{"formula": "K2MgSiS4", "sg": "I-42m", "xc": "PBEsol", "remark": "without LO-TO splitting", "highest-frequency Γ mode without LO–TO splitting [cm⁻¹]": 504}
{"formula": "Sc2HfC2", "sg": "Immm, #71", "xc": "AM05", "density of states N(E) averaged over approximately EF ± 0.2 eV [states/eV per atom]": 0.433}
{"formula": "Cu2GeTe3", "sg": "Imm2, #44", "case": "-2.25% uniaxial strain along [001], other dimensions held", "xc": "PBEsol", "density of states N(E) averaged over approximately EF ± 0.2 eV [states/eV per atom]": 0.172, "strain energy Es [meV atom⁻¹]": 3.173, "longitudinal stress in uniaxial tension (+) or compression (−) [GPa]": -1.747}
{"formula": "V3Ag", "sg": "Cmmm, #65", "case": "on the lattice of V3Zn", "xc": "PBEsol", "electron-phonon coupling constant λ": 0.586, "electron mean free path at room temperature [nm]": 3.980}
{"formula": "YSbO3", "sg": "R3m, #160", "xc": "HSE06", "maximum phonon frequency at Γ (simulation cell) [cm⁻¹]": 730.4}
{"formula": "Ti4MoAl3", "sg": "P4/mmm, #123", "xc": "r²SCAN", "density of states N(E) averaged over approximately EF ± 0.2 eV [states/eV per atom]": 0.668}
{"formula": "BeO", "sg": "Pm-3n, #223", "xc": "HSE06", "theoretical Eg [eV]": 7.0, "experiment": "BeO (bromellite, P63mc): band gap 10.2 eV"}
{"formula": "Ti2HgI2Br2", "sg": "C2/m, #12", "xc": "LDA", "mean atomic volume [Å3/atom]": 27}